Q: What does r2SCAN on r2SCAN+rVV10 geometries give for a surface N atom (bonded to 2 H and Si, and to Al of the adsorbate; donating an H bond to N; level with the adsorbate-free surface's top heavy atom; one of 2 alike) beside the adsorbed product of the step N-H* + AlMe3 → N-AlMe2* + CH4 on NH2/NH-terminated β-Si3N4(0001) with 6.0 NH2 nm⁻² and 6.0 NH nm⁻² (adsorbate coverage of 0.67 per nm²) (remark: the product may have lower forms)?
A: The ground-state Bader charge of N is -1.66 e, the net Bader charge of the core-ionized nitrogen atom, core-hole charge included is -1.45 e and the max–min spread in initial-state N 1s chemical shifts among like atoms is 0.29 eV.

Q: What does r2SCAN on r2SCAN+rVV10 geometries give for an N atom (bonded to H, N and C) of intact adsorbed benzotriazole on dehydrated amorphous SiO2 with strained, exposed Si sites and 1.4 free OH/nm² (adsorbate coverage of 0.69 per nm²) (remark: one small patch, and a learned potential made the glass; the surface is metastable, as it has a lower form)?
A: The ground-state Bader charge of N is -0.83 e.

Task: estimate the r2SCAN on r2SCAN+rVV10 geometries result for an N atom (bonded to 3 H, and to Ru of the surface) of intact adsorbed NH3 on bare Ru(0001) (coverage 0.99 per nm²).
Answer: ground-state Bader charge of N -1.22 e, net Bader charge of the core-ionized nitrogen atom, core-hole charge included -1.40 e and Bader electrons gained by the adsorbate upon core-hole creation (overestimates the charge transfer) 0.50

Task: estimate the r2SCAN on r2SCAN+rVV10 geometries result for an N atom (bonded to 2 C and Zr, and to Ti of the surface; one of 3 alike) of intact adsorbed Zr(NMe2)4 on pristine TiN (100) facet (adsorbate coverage of 0.86 per nm²).
Answer: ground-state Bader charge of N -1.30 e and max–min spread in initial-state N 1s chemical shifts among like atoms 0.32 eV

Task: estimate the r2SCAN on r2SCAN+rVV10 geometries result for an N atom (in C6H18N3Zr; bonded to 2 C and Zr, and to Hf of the surface; one of 2 alike) of the adsorbed product of the step O-H* + Zr(NMe2)4 → O-Zr(NMe2)3* + HNMe2 on hydroxylated monoclinic HfO2(-111), with 2.3 terminal OH and 2.3 bridging OH per nm² (coverage 0.76 per nm²) (remark: the product may have lower forms).
Answer: ground-state Bader charge of N -1.30 e, net Bader charge of the core-ionized nitrogen atom, core-hole charge included -1.22 e, Bader electrons gained by the adsorbate upon core-hole creation (overestimates the charge transfer) 0.22 and max–min spread in initial-state N 1s chemical shifts among like atoms 0.12 eV

Task: estimate the r2SCAN on r2SCAN+rVV10 geometries result for a surface N atom (bonded to H and 3 Al; level with the adsorbate-free surface's top heavy atom) beside reacted MeOH (split into CH3O (on Al) and H (on N)) on pristine AlN (10-10) facet (adsorbate coverage of 1.08 per nm²) (remark: other products may be lower).
Answer: ground-state Bader charge of N -2.04 e and net Bader charge of the core-ionized nitrogen atom, core-hole charge included -1.60 e

Q: What does r2SCAN on r2SCAN+rVV10 geometries give for a surface N atom (bonded to 5 Zr; level with the surface's top heavy atom; one of 13 alike) of pristine ZrN (100) facet?
A: The ground-state Bader charge of N is -1.91 e and the net Bader charge of the core-ionized nitrogen atom, core-hole charge included is -1.56 e.

Q: What does r2SCAN give for B on Ga's site next to interstitial F in wurtzite GaN [P63mc] (charge -1)?
A: The net Bader charge of one nitrogen atom located 1.7 Å from the centre of the defect is -1.55 e, the average Bader charge of 3 Ga atoms 2.3 Å from the defect center is 1.62 e, the average Bader charge of 3 N atoms 2.7 Å from the defect center is -1.74 e, the net Bader charge of one gallium atom located 3.7 Å from the centre of the defect is 1.67 e, the average Bader charge of 3 N atoms 3.9 Å from the defect center is -1.63 e and the average Bader charge of 3 Ga atoms 4.5 Å from the defect center is 1.61 e.